{"compound": "Mg₃MoN₃", "space_group": "Cmcm", "system": "+1.6% (001) biaxial strain", "method": "DFT (r2SCAN)", "mean density of states in a window of roughly ±0.4 eV centred on E_F [states/eV per atom]": 0.101, "E_strain [meV atom⁻¹]": 4.951, "average in-plane stress (σ_xx + σ_yy)/2 (tensile > 0) [GPa]": 4.354}
{"compound": "Ir6SnGe", "space_group": "P42/mcm", "method": "DFT (r2SCAN)", "mean density of states in a window of roughly ±0.4 eV centred on E_F [states/eV per atom]": 0.625, "energy relative to the I-42m ordering [meV atom⁻¹]": 16.17}
{"compound": "indium antimonide", "space_group": "Cmcm", "system": "-0.5% (010) biaxial strain", "method": "DFT (r2SCAN)", "mean density of states in a window of roughly ±0.4 eV centred on E_F [states/eV per atom]": 0.372, "E_strain [meV atom⁻¹]": 0.359, "average in-plane stress (σ_xx + σ_yy)/2 (tensile > 0) [GPa]": -0.441}
{"compound": "InFeIr2", "space_group": "Pm-3m", "method": "DFT-PBEsol", "mean density of states in a window of roughly ±0.4 eV centred on E_F [states/eV per atom]": 0.796, "near-E_F spin polarization [%]": -48.13, "maximum local spin moment [μB]": 3.098, "energy relative to the Fm-3m ordering [meV atom⁻¹]": -35.72}
{"compound": "Co₂Ge₃Ni₅Si", "space_group": "P3m1", "system": "+5.4% shear, axes [1-100] and [11-20]", "method": "optB88-vdW", "mean density of states in a window of roughly ±0.4 eV centred on E_F [states/eV per atom]": 0.673}
{"compound": "Mn₄PbSc₄Si₃", "space_group": "I4mm", "system": "collinear AFM, moments changing sign from one (110) plane to the next", "method": "optB88-vdW", "mean density of states in a window of roughly ±0.4 eV centred on E_F [states/eV per atom]": 0.905, "maximum local spin moment [μB]": 0.000}
{"compound": "BiC₂Pb₃Y₈", "space_group": "Amm2", "system": "ε_biax = +1.6% in the (001) plane, all other strains zero", "method": "DFT (r2SCAN)", "mean density of states in a window of roughly ±0.4 eV centred on E_F [states/eV per atom]": 0.430, "E_strain [meV atom⁻¹]": 7.078, "average in-plane stress (σ_xx + σ_yy)/2 (tensile > 0) [GPa]": 2.552}
{"compound": "AlAsGa₆Sb₆", "space_group": "R3m", "system": "under 4 GPa", "method": "DFT (r2SCAN)", "mean density of states in a window of roughly ±0.4 eV centred on E_F [states/eV per atom]": 0.038}
{"compound": "Ag₂BaCuF₈", "space_group": "I-4", "method": "DFT (LDA)", "mean density of states in a window of roughly ±0.4 eV centred on E_F [states/eV per atom]": 0.278, "near-E_F spin polarization [%]": 22.53, "maximum local spin moment [μB]": 0.559}
{"compound": "AuV", "space_group": "P4/mmm", "method": "DFT (r2SCAN)", "mean density of states in a window of roughly ±0.4 eV centred on E_F [states/eV per atom]": 0.864, "maximum local spin moment [μB]": 1.882}
{"compound": "WCd12", "space_group": "Im-3", "method": "DFT-PBEsol", "mean density of states in a window of roughly ±0.4 eV centred on E_F [states/eV per atom]": 0.395}
{"compound": "B₆Mn₂Sc", "space_group": "Immm", "system": "ferromagnetic", "method": "LAK", "mean density of states in a window of roughly ±0.4 eV centred on E_F [states/eV per atom]": 0.300, "near-E_F spin polarization [%]": -11.60, "maximum local spin moment [μB]": 2.089}
{"compound": "Al₂In₄N₃Sb₃", "space_group": "P3m1", "system": "under 1.5 GPa", "method": "DFT (LDA)", "mean density of states in a window of roughly ±0.4 eV centred on E_F [states/eV per atom]": 0.355}
{"compound": "RuTa₁₅", "space_group": "Pm-3m", "method": "SCAN+rVV10", "mean density of states in a window of roughly ±0.4 eV centred on E_F [states/eV per atom]": 1.149}
{"compound": "Cu₅S₇Sn₂", "space_group": "C2", "method": "WC", "mean density of states in a window of roughly ±0.4 eV centred on E_F [states/eV per atom]": 0.350}
{"compound": "Mg₂MnS₈Sc₃", "space_group": "R-3m", "method": "DFT (r2SCAN)", "mean density of states in a window of roughly ±0.4 eV centred on E_F [states/eV per atom]": 0.142, "near-E_F spin polarization [%]": 99.97, "maximum local spin moment [μB]": 3.757}